{"formula": "ordered Ba1.5Sr0.5SnO3", "sg": "P-3m1, no. 164", "xc": "hybrid DFT (HSE06)", "minimum direct CB1–CB2 splitting near the CBM (HSE06, up to 5 eV) [eV]": 1.89}
{"formula": "Ba3CrO6", "sg": "Cmc2_1, no. 36", "case": "carriers: electrons", "xc": "hybrid DFT (HSE06)", "minimum direct CB1–CB2 splitting near the CBM (HSE06, up to 5 eV) [eV]": 0.00}
{"formula": "monticellite (CaMgSiO4)", "sg": "Pnma", "xc": "hybrid DFT (HSE06)", "minimum direct CB1–CB2 splitting near the CBM (HSE06, up to 5 eV) [eV]": 1.28}
{"formula": "mullite-type Bi2Al4O9", "xc": "hybrid DFT (HSE06)", "minimum direct CB1–CB2 splitting near the CBM (HSE06, up to 5 eV) [eV]": 0.57}
{"formula": "In6WO12", "sg": "R-3", "case": "carriers: electrons", "xc": "hybrid DFT (HSE06)", "minimum direct CB1–CB2 splitting near the CBM (HSE06, up to 5 eV) [eV]": 0.85}
{"formula": "ordered PbZr0.5Ti0.5O3", "sg": "I4mm, no. 107", "xc": "hybrid DFT (HSE06)", "minimum direct CB1–CB2 splitting near the CBM (HSE06, up to 5 eV) [eV]": 0.32}
{"formula": "AgSbTeO6", "sg": "P-31c, no. 163", "xc": "hybrid DFT (HSE06)", "minimum direct CB1–CB2 splitting near the CBM (HSE06, up to 5 eV) [eV]": 0.99}
{"formula": "cubic double perovskite Ba2YBiO6", "xc": "hybrid DFT (HSE06)", "minimum direct CB1–CB2 splitting near the CBM (HSE06, up to 5 eV) [eV]": 2.34}
{"formula": "double perovskite barium zinc tungstate", "xc": "hybrid DFT (HSE06)", "minimum direct CB1–CB2 splitting near the CBM (HSE06, up to 5 eV) [eV]": 0.63}
{"formula": "CaGe4O9", "sg": "P321, no. 150", "case": "carriers: electrons", "xc": "hybrid DFT (HSE06)", "minimum direct CB1–CB2 splitting near the CBM (HSE06, up to 5 eV) [eV]": 1.77}
{"formula": "Ti2Sn3O10", "sg": "Cmm2", "xc": "hybrid DFT (HSE06)", "minimum direct CB1–CB2 splitting near the CBM (HSE06, up to 5 eV) [eV]": 0.25}
{"formula": "alpha-strontium metasilicate", "xc": "hybrid DFT (HSE06)", "minimum direct CB1–CB2 splitting near the CBM (HSE06, up to 5 eV) [eV]": 1.41}
{"formula": "ordered Ga0.25Al0.75N", "sg": "Pm, no. 6", "xc": "hybrid DFT (HSE06)", "minimum direct CB1–CB2 splitting near the CBM (HSE06, up to 5 eV) [eV]": 1.82}
{"formula": "Ca3MoN4", "sg": "Pmn21", "xc": "hybrid DFT (HSE06)", "minimum direct CB1–CB2 splitting near the CBM (HSE06, up to 5 eV) [eV]": 0.07}
{"formula": "spinel MgRh2O4", "sg": "Fd-3m", "xc": "hybrid DFT (HSE06)", "minimum direct CB1–CB2 splitting near the CBM (HSE06, up to 5 eV) [eV]": 0.00}
{"formula": "CaMgGeO4", "sg": "Pnma, no. 62", "xc": "hybrid DFT (HSE06)", "minimum direct CB1–CB2 splitting near the CBM (HSE06, up to 5 eV) [eV]": 1.20}